DFT results

cation-ordered wurtzite WZn3N4 (temperature: 600 K) was studied in DFT (r2SCAN), where its phonon frequency at which cumulative κ_lat reaches 50% of the total equals 63 cm⁻¹ and its phonon frequency at which cumulative κ_lat reaches 90% of the total equals 151 cm⁻¹. In experiments on SiC (R3m), the density is 3.21 g/cm³ (27R). In experiments on SiC (phase not stated), the cohesive energy is 295 kcal/mol (four-coordinate structure). Within DFT (r2SCAN), 27R-SiC is found to have an energy above hull (E_hull) of 0.0 meV per atom, a cohesive energy of 6.44 eV per atom and a density of 3.22 g/cc. BaAs2O6 (P-31m, No. 162) was studied in DFT (r2SCAN), where its heat of formation equals -1.91 eV per atom. Within r2SCAN+rVV10, Au2TeS (Cm, No. 8) (temperature: 300 K) is found to have a lattice contribution to the thermal conductivity of 5.3 W/m·K, an isotopically pure lattice thermal conductivity of 5.3 W/m·K, a lattice thermal conductivity κL for 100 nm grains of 3.7 W/m·K, a lattice contribution to the thermal diffusivity of 3.2 mm²/s, a heat capacity at constant volume (Cv) of 1.63 MJ/(m³ K) and a specific-heat-weighted anharmonic phonon linewidth in percent of frequency of 0.88. Within hybrid DFT (HSE06), Y3PO3 (C2/m, No. 12) is found to have a high-frequency dielectric constant of 5.94, a refractive index of 2.44, a double refraction of 0.412, a normal-incidence reflectivity from ε∞ of 0.175 and an electronic polarisability of 17.8 Å³ per formula unit. CoNaRb2F6 (Immm, No. 71) was studied in r2SCAN+U, where its Rb root mean square displacement (1D RMSD) at 0 K equals 0.049 Å, its Na root mean square displacement (1D RMSD) at 0 K equals 0.061 Å, its Co root mean square displacement (1D RMSD) at 0 K equals 0.040 Å and its F root mean square displacement (1D RMSD) at 0 K equals 0.069 Å. Within DFT (r2SCAN), Sc2TiN3 (I4/mmm) is found to have a phonon energy ħω below which 50% of the resistivity ρ(77 K) arises of 19 meV. Negative charge carriers (e⁻) in AuYBaTeSe2 (Cmcm, No. 63) was studied in r2SCAN with spin–orbit coupling (remark: The undoped crystal's own electrons and holes change the coefficient by 10 μV/K or more up to 10¹⁸ per cm³ at 900 K, and the second set's often at heavier doping and lower temperature too. Those values hang on the gap, and on giving electrons and holes the same relaxation time. r2SCAN usually makes a gap too narrow. HSE06 gives these bands a gap of 1.43 eV), where its thermopower at 300 K for a doping level of 1e+18 cm⁻³ equals -530 μV K⁻¹, its thermopower at 300 K for a doping level of 1e+19 cm⁻³ equals -333 μV K⁻¹, its thermopower at 300 K for a doping level of 1e+20 cm⁻³ equals -150 μV K⁻¹ and its thermopower at 300 K for a doping level of 1e+21 cm⁻³ equals -33 μV K⁻¹. Within DFT (r2SCAN), OsNa3H7 (P4_2/mnm, No. 136) is found to have a total (electronic + ionic) dielectric constant of 8.6. V2Te2O7F2 (P-1, No. 2) (temperature: 300 K) was studied in r2SCAN+U+rVV10, where its median group velocity of heat-carrying phonons along the direction of lowest thermal conductivity equals 1.4 km/s and its median τ of heat-carrying phonons along the direction of lowest κ equals 5.6 ps. Within DFT (r2SCAN), La2Si3O9 (P6_3/m, No. 176) is found to have a root mean square atomic displacement (La, ∥ c, 298 K) of 0.085 Å, a √⟨u_⊥c²⟩ of La at 298 K of 0.091 Å, a root mean square atomic displacement (Si, ∥ c, 298 K) of 0.078 Å, a √⟨u_⊥c²⟩ of Si at 298 K of 0.076 Å, a root mean square atomic displacement (O, ∥ c, 298 K) of 0.112 Å and a √⟨u_⊥c²⟩ of O at 298 K of 0.100 Å. Negative charge carriers (e⁻) in TlBa2O7H7 (C2/c, No. 15) was studied in HSE06 with spin–orbit coupling, where its thermopower at 600 K for a doping level of 1e+18 cm⁻³ equals -499 μV K⁻¹, its thermopower at 600 K for a doping level of 1e+19 cm⁻³ equals -304 μV K⁻¹ and its thermopower at 600 K for a doping level of 1e+20 cm⁻³ equals -130 μV K⁻¹. Within DFT (r2SCAN), Al2SrGe2 (P-3m1, No. 164) is found to have a thermal pressure slope ∂Pth/∂T along a at 300 K of 2.1 MPa/K, a thermal pressure coefficient along the b axis at 300 K of 2.1 MPa/K and a thermal pressure slope ∂Pth/∂T along c at 300 K of 2.2 MPa/K. Within r2SCAN with spin–orbit coupling, SeS (C2, No. 5) is found to have a S (undoped, highest-σ direction, 900 K) of -522 μV K⁻¹, an intrinsic Seebeck coefficient along the second most conductive axis at 900 K of 553 μV K⁻¹ and an intrinsic thermopower along the third most conductive direction at 900 K of -106 μV K⁻¹. Within HSE06 with spin–orbit coupling, negative charge carriers (e⁻) in VLiRb2O4 (Cmc2_1, No. 36) (remark: The electrons are so heavy that they may hop rather than move in bands, which the calculation assumes) is found to have a thermopower at 900 K for a doping level of 1e+18 cm⁻³ of -833 μV K⁻¹, a thermopower at 900 K for a doping level of 1e+19 cm⁻³ of -635 μV K⁻¹, a thermopower at 900 K for a doping level of 1e+20 cm⁻³ of -437 μV K⁻¹ and a thermopower at 900 K for a doping level of 1e+21 cm⁻³ of -237 μV K⁻¹. ZnAl2Te2Se2 (P1) (at 600 K) was studied in r2SCAN+rVV10, where its a-axis lattice thermal conductivity of a single 100 nm grain equals 2.0 W/m·K, its b-axis κph within one 100 nm crystallite equals 2.2 W/m·K and its lattice thermal conductivity along the c axis within a single 100 nm grain equals 2.5 W/m·K.